Calculated properties

MACE-MPA-0 (machine-learned potential) gives a Ti substitutional on Sc (site 2 of 3) in Sc3InAl2N6 (scandium indium aluminum nitride) (space group Pm, monoclinic) (1 of 6 replaced) a substitution energy of 0.72 eV.
DFT-HSE06 gives a Pb substitutional on Al (site 2 of 3) in GaAl3As4 (gallium aluminum arsenide) (space group P3m1, trigonal) (1 of 12 replaced) a substitution energy of 2.38 eV.
DFT-r2SCAN gives the chalcopyrite BeGeAs2 (110) surface (11.4 Å thick layer) a specific surface energy of 0.94 J/m2.
DFT-r2SCAN gives the (100) surface of Mg-Pt-Pd compound MgPt5Pd2 (space group I4/mmm, tetragonal) (7.8 Å thick layer) a specific surface energy of 1.98 J/m2.
DFT-HSE06 gives Y10FeNiTe8 (yttrium iron nickel telluride) (space group P4/m, tetragonal) a density of states within about 0.4 eV of the Fermi energy of 0.505 states/eV per atom and a maximum phonon frequency at Γ (simulation cell) of 203.6 cm^-1.
DFT-r2SCAN gives the As1 B3 N2 (100) surface (space group I-4m2, tetragonal) (8.5 Å thick layer) a mean nearest-neighbour (NN) spacing of 1.626 Å, a vertical distance between the film's topmost and bottommost nuclei of 7.900 Å and a separation of the closest pair of atoms of 1.493 Å.
DFT (LDA) predicts that As1 C2 Hf4 Te1 (space group P-6m2, hexagonal) has a density of states within about 0.4 eV of the Fermi energy of 0.339 states/eV per atom.
DFT-HSE06 predicts that the (100) surface of LaCuAlSi2 (lanthanum copper aluminum silicide) (space group I-4m2, tetragonal) (4.1 Å thick layer) (remark: doubtful: it includes the strain energy of another functional's geometry) has a specific surface energy of 1.23 J/m2.
DFT-HSE06 gives a Lu substitutional on La in Sr-La-Au-In compound SrLaAuIn (space group F-43m, cubic) (1 of 8 replaced) a substitution energy of 0.37 eV.
DFT-r2SCAN predicts that Sr substituting for Ba in BaZn2GeSi (space group I4mm) (1 in 5) has a substitution energy of 0.09 eV.
r²SCAN+D3(BJ) predicts that a freestanding sheet of Hf3 S4 Te4 Zr1 (space group Pm, monoclinic) (2L) has a density of states within about 0.2 eV of the Fermi energy of 0.107 states/eV per atom.
DFT-PBEsol predicts that the Ti-Al compound TiAl2 (space group Pmmn, orthorhombic) has a formation energy of -0.20 eV/atom.
MGGAC predicts that Br2 S2 Zr1 (space group P-1, triclinic) (remark: doubtful) has a conduction-band effective mass of 2.83 m0.
DFT-r2SCAN predicts that the Mn1 O6 Pb1 Te1 (11-20) surface (space group P312, trigonal) (5.1 Å thick layer) (remark: not the ground state) has a net spin moment of 0.33 μB per atom.
MACE-MPA-0 (machine-learned potential) predicts that SrCo2N2 (strontium cobalt nitride) (space group I4/mcm, tetragonal) (remark: doubtful: the cell is unstable against strain in DFT) has an elastic constant C11 of 165.2 GPa, an elastic constant C12 of 223.2 GPa, an elastic constant C13 of 24.11 GPa, an elastic constant C33 of 75.33 GPa and an elastic constant C44 of 8.60 GPa.
DFT-r2SCAN gives a neutral Sn vacancy in Zn3Sn2O7 (space group Cmc21) (48-atom cell) a mean radial displacement of the defect's first coordination shell (positive outward) of 0.193 Å and a maximum displacement of a host atom from its unrelaxed position of 0.522 Å.
DFT-r2SCAN predicts that the Fe-Pb compound FePb2 (space group I4/mcm, tetragonal) has a formation energy of 0.27 eV/atom.
DFT-r2SCAN gives the (100) surface of W-Rh-Pt compound WRhPt (space group Imm2, orthorhombic) (6.8 Å thick layer) a workfunction of 4.62 eV.
HISS gives a neutral Sc-on-Ag antisite in Sc2Pd2Ag (space group P4/mbm) (30-atom cell) a density of states within about 0.4 eV of the Fermi energy of 0.551 states/eV per atom.
DFT-PBEsol predicts that a (110) film of ScHf3Pt2 (about 8 Å thick (on the ordered crystal's own axes), with Ti for the outermost Sc) has a theoretical energy gap of 0.00 eV.
DFT-r2SCAN predicts that the (10-11) surface of Sc-Ir-Co compound Sc4IrCo2 (space group R-3m, rhombohedral) (11.2 Å thick layer) has a workfunction of 2.89 eV.
HISS+SOC gives the Sc-Au-Al-Zn compound Sc3Au2Al3Zn (space group Cm, monoclinic) a theoretical energy gap of 0.00 eV.
HISS predicts that the (110) surface of TaWN2 (space group Cmc21) (4.1 Å film) has a theoretical energy gap of 0.00 eV.
DFT-PBEsol gives a Mn substitutional on Na in Rb2NaInF6 (rubidium sodium indium fluoride) (space group Fm-3m, cubic) (1 of 4 replaced) (remark: doubtful: the moment doesn't fit the electron count, so bands are partly filled on this k-mesh) a theoretical widest gap in the density of states around E_F of 2.006 eV and a theoretical HOMO-LUMO gap of 0.000 eV.